formula  symmetry  system  theory  result
C3NH5Br  P-1  nanosheet, number of layers: 2  HISS  electron affinity 2.54 eV
K3InCl6  R-3  V_Cl^× center, 30 atoms/cell  DD-RSH-CAM  computed widest gap near the Fermi level 3.306 eV; computed gap between filled and empty levels 3.148 eV; net spin moment of the cell 1 μB; largest spin moment on one atom 0.318 μB